Computed values

- amorphous ternary oxide containing gallium and zinc in a mole ratio of 1 to 5, Zn atom (bonded to 4 O; 3.68 Å from the defect) at interstitial H (charge +1; as a hydroxyl; nearest metals Ga at 2.3 Å, Zn at 2.6 Å, Ga at 2.7 Å, Zn at 2.9 Å and Zn at 3.1 Å): HSE06 on r²SCAN geometries (remark: such values missed their lab check; a learned potential made the glass) C_Q(⁶⁷Zn) -27.4 MHz
- bixbyite In2O3 [Ia-3], C on O's site next to F on O's site, charge -1: DFT (r2SCAN) Bader charge of one In atom 1.7 Å from the defect center 1.69 e, Bader charge of one In atom 1.9 Å from the defect center 1.68 e, q_Bader(O) averaged over 2 atoms 2.9 Å from the defect center -1.29 e, Bader charge of one O atom 3.1 Å from the defect center -1.30 e, q_Bader(In) for one atom 3.1 Å from the defect center (lower of 2 distinct values at this distance) 1.73 e, Bader charge of one In atom 3.1 Å from the defect center (higher value of the 2 types at that distance) 1.94 e
- InGaZnO4 (amorphous, low density, 5.24 g/cm³), H atom (neighbours Ga at 1.68 Å (which has 4 O), Zn at 1.97 Å (2 O); nearest O at 2.55 and 2.59 Å) at an O vacancy holding one H (charge -1; as H on metal; the missing O was bonded to 1 In, 1 Ga and 1 Zn; nearest metals Zn at 1.5 Å, Ga at 1.9 Å, In at 2.2 Å, Zn at 2.7 Å and In at 3.1 Å): DFT (r2SCAN) (remark: such values missed their lab check, which had only other elements; a learned potential made the glass; metals trap two of the electrons, and in HSE06 such forms are almost never as stable as charge +1) ²H quadrupole coupling constant C_Q 0.051 MHz, electric-field-gradient (EFG) asymmetry η 0.22
- β-Si3N4, phosphorus-on-nitrogen substitution (P_{N}), N site with Si coordination number 3 and average bond distance 1.74 Å, supercell moment 1 μB for charge -1, 0 μB for charge -2, metastable atomic arrangement for charge -1: DD-r²SCAN (remark: one charge is never the lowest (negative U); such values missed their lab check) photoluminescence linewidth at 0 K for recombination of a conduction-band electron with the defect in charge state -1 0.59 eV, FWHM at 0 K of the luminescence from hole capture by a centre of charge -2 0.55 eV
- SiCl(CH3)2* → Si(CH3)2* + Cl* on Co(0001): rev-vdW-DF2 (remark: not checked against measurements) energy of reaction with all species adsorbed separately -0.41 eV
- clean Si(001)-(2×1) with one Ge substituted at the closest like top-layer site that is not bonded to the reaction site, reaction PH3(g) → PH2* + H* (dissociative adsorption) at the two atoms of one dimer (bare Si and bare Si), 2.36 nm² supercell: r²SCAN+rVV10 zero-point vibrational contribution to the energy of the activated complex, relative to the separated reactants 0.00 eV, ΔZPE of reaction (separated reactants → product) 0.06 eV
- isolated neutral H–Ir diatomic system, lowest electronic state found, relative to the separated-atom limit: scalar-relativistic Hartree-Fock (remark: not checked against measurements; lacks spin-orbit coupling, which matters here) energy relative to the separated atoms at R = 0.45 Å 181.7 eV, energy relative to the separated atoms at R = 0.5 Å 132.9 eV, energy relative to the separated atoms at R = 0.6 Å 73.09 eV, energy relative to the separated atoms at R = 0.7 Å 41.23 eV, energy relative to the separated atoms at R = 0.8 Å 23.41 eV, energy relative to the separated atoms at R = 0.9 Å 13.04 eV
- N dangling bond bonded to two Ga and one Al, close to the interface of Si3N4 on polar Al0.25Ga0.75N faces, 0.8 Å into the Al0.25Ga0.75N from interface 2, the N face, (000-1), of Al0.25Ga0.75N against Si3N4, total charge 0, reaction: N• + H2 → N-H + H: hybrid DFT (HSE06) (remark: one path at one site in one model; the released atom ends up bonded, not free; more than one step, with one saddle converged; not checked against measurements) activation energy of the forward reaction 0.35 eV, activation energy for the reverse reaction, E_a,r 0.90 eV
- the reaction cyclo[C(CH(CH2)(CH3))CHCC(CH3)(O)CHCH]* + O* → cyclo[C(CH(CH2)2)CHCC(CH3)(O)CHCH]* + OH* on Ru(10-15): rev-vdW-DF2 d_TS(C-H), breaking bond 1.48 Å, H-O separation at the saddle point for the nascent bond 1.24 Å, magnitude of the TS imaginary frequency with the slab atoms held fixed 1577 cm⁻¹, net charge on the adsorbate at the saddle point (Bader partitioning) -2.10 e, zero-point vibrational energy correction to the forward reaction barrier -0.19 eV
- zero-bias MIM junction of FE Hf0.5Zr0.5O2(001) (Pca2_1) with W(110) on both sides, MFM stack with abrupt interfaces, single-domain ordered-alloy FE of 6 cation layers, BCC tungsten strained to the FE lattice, P counted from nonpolar cubic fluorite: r²SCAN+rVV10 (remark: the same calculation in HSE06 missed its lab check; the film is so thin that its interfaces distort its middle) electron injection barrier at the electrode from which the polarization points away 1.60 eV, electron SBH at the interface on the head side of the polarization vector 1.84 eV, Φ_p (P pointing away from the interface) 3.05 eV, hole Schottky barrier height with polarization pointing toward the interface 2.81 eV
- cyclo[C(CH3)CH2CHCHCHCH](ads) on Mo(110): rev-vdW-DF2 Bader net charge Q_ads -0.97 e, ΔWF on adsorption, 1.12 nm² per adsorbate -0.98 eV, highest harmonic vibrational frequency of the adsorbate 3065 cm⁻¹
- Hf replacing one Rh atom at a depth of 3.3 Å in Si-terminated RhSi(011) (MnP structure), lattice parameters b < a < c: BEEF-vdW on rescaled rev-vdW-DF2 geometries (remark: the same calculation in rev-vdW-DF2 missed its lab check on pure metals) reaction energy ΔE for host + Hf(s) → Hf-substituted host + Rh(s) 1.13 eV
- MgCl2(10-14) facet, reaction Mg(NH2)2* → Mg vacancy + Mg(NH2)2(g) at a top Mg atom (originally bonded to 5 Cl), 1.56 nm² supercell: RPBE//r²SCAN+rVV10 (remark: not checked against measurements) energy required for desorption of the etch product 3.05 eV
- gas-phase reaction TaF4(OEt) → TaF4 + OEt: PBE0-D3(BJ) (remark: not checked against measurements) BDE_298 424.9 kJ mol⁻¹, ΔS(298 K, 1 bar) for the reaction 178 J/(mol K)
- aqueous half-reaction [TiO(H2O)5]²⁺ + H⁺ + e⁻ ⇌ [Ti(OH)(H2O)5]²⁺: PBE0-D3(BJ)/SMD//B3LYP-D4 with 12 explicit outer waters (remark: the method's mean absolute error on like measurements is 0.19 V) E⁰ vs. standard hydrogen electrode 0.16 V
- atomic hydrogen incorporated interstitially just below the (100)-oriented Ir surface, energetically most favourable site 2.15–4.3 Å into the slab, at 1.7 H atoms per square nanometre: rev-vdW-DF2 (remark: this method missed its lab check on pure metals; the real surface reconstructs, unlike this one; reference state: not fully relaxed) ΔE vs. H(ads) 1.60 eV
- gas-phase reaction (CH3)3CNH2 → CH3C(CH3)CH3 + NH2: a collision-limit estimate on PBE0-D3(BJ) with Lindemann falloff (remark: not checked against measurements) log10 of the upper-bound rate coefficient in s⁻¹ (300 °C, 100 Pa N2 buffer gas) -11.2
- hydroxylated (-111) surface of monoclinic HfO2 with 2.3 terminal and 2.3 bridging OH groups per nm², C atom (bonded to 3 C and Ru; one of 2 alike) of intact adsorbed tricarbonyl(2,3-dimethylbutadiene)ruthenium, adsorbed at a surface density of 0.76 × 10¹⁴ per cm²: r²SCAN+rVV10 shortest C–C bond length 1.43 Å, largest bonded C–C distance 1.50 Å, C–Ru bond length 2.22 Å, z − z(top heavy atom of the adsorbate-free surface) 3.2 Å
- thiophene adsorbed on bare NiAl(110), undissociated, 1.08 molecules/nm²: vdW-DF2 shortest bond from adsorbate S to surface Ni 2.30 Å
- amorphous Al2O3 surface with an OH density of 7.2 nm⁻², reaction O-H* + MoCp2H2 → O-MoH2(C5H5)* + CpH (MoCp2H2 = bis(cyclopentadienyl)dihydridomolybdenum), surface cell area 1.11 nm²: optB88-vdW//r²SCAN+rVV10 (remark: r2SCAN+rVV10 missed its lab check on barriers; one patch of a glass that a learned potential made; the slab has a lower form) activation energy from the adsorbed state 1.58 eV, energy of the transition state with respect to the separated reactants 0.32 eV
- 180° domain wall of (100) orientation in ZrO2 in its polar orthorhombic Pca2_1 structure, with the tetragonal pattern reversed and the polar layers in register, at +1% biaxial strain across the polar axis: LDA on r²SCAN+rVV10 geometries (remark: not checked against measurements) E_DW 254.3 mJ/m², coherent wall-motion barrier per step with O passing through the cation plane 26.3 mJ/m²
- the aqueous equilibrium [SiO(OH)3]⁻ ⇌ [SiO2(OH)2]²⁻ + H⁺: ωB97M-V/SMD//B3LYP-D4 with 12 explicit outer waters (remark: this method missed its lab check; the method's mean absolute error on like measurements is 1.6 log units) pK_a at 25 °C 12.5, standard reaction free energy ΔG° at 25 °C 71.4 kJ mol⁻¹
- GaAs, manganese-on-gallium substitution (Mn_{Ga}), total magnetization (μB): 4 for q = 0, 5 for q = -1: hybrid DFT (HSE06) (remark: depends on the cell's size; such values missed their lab check) photoluminescence linewidth at 0 K for recombination of a conduction-band electron with the defect in charge state 0 0.08 eV, FWHM at 0 K of the luminescence from hole capture by a centre of charge -1 0.07 eV
- W_Mo defect 3.1 Å beneath the Si-terminated surface of tetragonal MoSi2(112): r²SCAN+rVV10 on rescaled rev-vdW-DF2 geometries (remark: the same calculation in rev-vdW-DF2 missed its lab check on pure metals) reaction energy ΔE for host + W(s) → W-substituted host + Mo(s) 0.51 eV, segregation energy E_seg with respect to the same type of site at a depth of 5.0 Å (negative if this site is favoured) 0.01 eV